{"formula": "the gas-phase reaction Zr(NMe2)3(OMe) → Zr(NMe2)3 + OMe", "xc": "a collision-limit estimate on CCSD(T)//PBE0-D3(BJ)", "remark": "not checked against measurements", "log10 of an upper bound on the high-pressure rate constant in s⁻¹ (200 °C)": -35.2, "log10 of an upper bound on the high-pressure rate constant in s⁻¹ (300 °C)": -25.8, "log10 of an upper bound on the high-pressure rate constant in s⁻¹ (400 °C)": -19.2}
{"formula": "gas-phase dissociative ionization e⁻ + MoEtCl4 → MoEtCl3⁺ (rearranged) + Cl + 2 e⁻", "xc": "ωB97M-V//ωB97X-D3(BJ)", "remark": "not checked against measurements", "thermochemical threshold energy at 0 K [eV]": 10.29}
{"formula": "gas-phase reaction GaEt3(AsH3) → GaEt3 + AsH3", "xc": "ωB97M-V//PBE0-D3(BJ)", "remark": "this method missed its lab check", "bond dissociation enthalpy at 298 K [kJ/mol]": 26.3, "Gibbs energy of reaction at 298 K and 1 bar [kJ/mol]": -14, "Gibbs energy of reaction at 500 K and 1 bar [kJ/mol]": -44, "Gibbs energy of reaction at 700 K and 1 bar [kJ/mol]": -73}
{"formula": "wurtzite GaN with 50% Lu on the cation sublattice", "case": "zero external stress, single Ga24Lu24N48 SQS cell, lowest-lying free (unconstrained) switching path found, 48-f.u. cell", "xc": "HSE06 on r2SCAN+rVV10 geometries", "calculated band gap (at the transition state) [eV]": 2.69}
{"formula": "Ta in place of Hf paired with N in place of O at the 180° domain wall on (010) in polar orthorhombic (Pca21) HfO2", "case": "Pbca-like wall with tetragonal mode reversed and polar layers in registry, q = 0, defect pair at (0, 0, 0) and (0.25, -0.25, 0.25) in the nonpolar parent cell, 3-fold coordinated O site, one pair per 53 Å² of wall", "xc": "LDA on r2SCAN+rVV10 geometries", "remark": "not checked against measurements", "binding energy to the wall (positive if they attract) [eV]": 0.078, "size of its energy difference between the two domains [eV]": 0.001}
{"formula": "monoclinic β-Ga2O3 (C2/m) with 4.17% of the Ga atoms replaced by Sc (1.6×10²¹ cm⁻³)", "case": "periodically repeated neutral dopants, site with 6 O neighbors and point symmetry m, r2SCAN lattice constants of the pristine host, no SOC", "xc": "LAK on r2SCAN geometries", "remark": "not checked against measurements", "dopant scattering potential for electrons (rms matrix element times cell volume, between states 0.67 Å⁻¹ apart and 1.21 eV from the band edge) [eV Å³]": 43}
{"formula": "oxygen interstitial (O_i) in a-In-Ga-Zn-O with In:Ga:Zn = 2:3:1", "case": "site relaxing to an O–O peroxide dimer in the 0 charge state, with neighbors Ga at 1.97 Å and In at 2.33 and 2.58 Å on one end, In at 2.29 and 2.43 Å on the other", "xc": "HSE06 hybrid DFT", "remark": "a learned potential made the glass; not checked against measurements, and a related check on crystals missed; one site in one model", "transition level above valence band (0/-2) [eV]": 1.57}
{"formula": "amorphous In-Zn oxide (In:Zn = 1:5)", "case": "Zn atom (bonded to 5 O; to 4 O without the defect; 2.44 Å from the defect) at interstitial H (charge +1; as a hydroxyl; nearest metals Zn at 2.4 Å, Zn at 2.4 Å, Zn at 2.4 Å, Zn at 2.5 Å and Zn at 2.5 Å)", "xc": "LAK on r2SCAN geometries", "remark": "such values missed their lab check; a learned potential made the glass", "quadrupole coupling C_Q of ⁶⁷Zn [MHz]": 20.0}
{"formula": "amorphous LaAlO3", "case": "reaction La-O + NH3 → La-NH2 + H-O of one molecule with one La-O bond, at one 2.45 Å bond picked as typical, with the attacked La bonded to 6 O, and the leaving O to 1 Al and 3 La at angles of 99°, 112° and 121° to the bond", "xc": "PBE0-D3(BJ) on r2SCAN+rVV10 geometries", "remark": "the same calculation in r2SCAN+rVV10 missed its lab check on reaction energies; a learned potential made the glass; other bonds change too; the search is unsure in glasses with a metal; the attacked bond doesn't fully break", "reaction energy (from the free gas and the empty glass, negative if favourable) [eV]": 1.58}
{"formula": "gas-phase reaction InF(OH)2 → InF(OH) + OH", "xc": "a collision-limit estimate on PBE0-D3(BJ)", "remark": "not checked against measurements", "log10 of an upper bound on the high-pressure rate constant in s⁻¹ (200 °C)": -17.8, "log10 of an upper bound on the high-pressure rate constant in s⁻¹ (300 °C)": -11.5, "log10 of an upper bound on the high-pressure rate constant in s⁻¹ (400 °C)": -7.1}
{"formula": "O-vacancy defect in an a-Ga-Zn-O film composition of Ga:Zn = 2:1 (atomic)", "xc": "DD-PBE0", "remark": "a learned potential made the glass; not checked against measurements", "standard deviation over samples of the long-range migration barrier from the deepest site (charge +2) [eV]": 0.28}
{"formula": "Mo", "sg": "Im-3m", "case": "substitutional Ag (Mo site) at the 1/2⟨111⟩ dislocation of edge character, b = 1/2⟨111⟩, line direction ⟨112⟩, slip plane (110), defect spacing of 7.7 Å along the line", "xc": "DFT (PBEsol)", "distance from Ag to its nearest atom (at the core) [Å]": 2.72, "Löwdin charge of Ag (at the core) [e]": 0.50, "distance of its best site from the core's centre [Å]": 1.8, "excess Voronoi volume of its best site in the clean core [%]": 15.5}
{"formula": "amorphous In-Ga-Zn-O (In:Ga:Zn = 1:3:2)", "case": "In atom (bonded to 5 O; 3.87 Å from the defect) at an O vacancy holding one H (charge +1; as H on metal; the missing O was bonded to 2 In, 1 Ga and 1 Zn; nearest metals Ga at 1.7 Å, In at 2.1 Å, In at 2.6 Å, Zn at 2.6 Å and Ga at 3.7 Å)", "xc": "HSE06 on r2SCAN geometries", "remark": "such values missed their lab check, which had only other elements; a learned potential made the glass", "quadrupole coupling C_Q of ¹¹⁵In [MHz]": -253}
{"formula": "zinc-blende BN", "case": "cobalt diffusing interstitially, path: the lowest for long-range travel, charge 0", "xc": "DFT (PBEsol)", "remark": "a rival form or path lies close; not checked against measurements", "lowest principal value of the saddle's elastic dipole less the ground state's orientation average (positive if it expands the crystal) [eV]": -17.0, "middle principal value of the saddle's elastic dipole less the ground state's orientation average (positive if it expands the crystal) [eV]": -4.8, "highest principal value of the saddle's elastic dipole less the ground state's orientation average (positive if it expands the crystal) [eV]": 15.6}
{"formula": "a-InGaZnO4 model prepared by cooling at 3 K/ps", "case": "O atom (bonded to 2 Ga and 2 Zn at 1.93 to 2.16 Å), sample 2, generated by quenching, no defect introduced", "xc": "r2SCAN with semicore states", "remark": "such values missed their lab check; a learned potential made the glass", "quadrupole coupling C_Q of ¹⁷O [MHz]": 3.38}
{"formula": "Mo5Si3", "sg": "I4/mcm", "case": "(100) surface, outer planes as cut: Mo2/Si2/Mo2/Mo2 at depths of 0.0/0.9/1.4/1.9 Å, axes: 9.7 × 9.7 × 4.9 Å", "xc": "r2SCAN+rVV10//rev-vdW-DF2", "remark": "not checked against measurements", "surface energy (at mid-range chemical potentials) [J/m2]": 3.44}